DFT results

CaPd2Si2 (space group I4/mmm) was studied in r²SCAN, where its volume equals 17 Å³ per atom.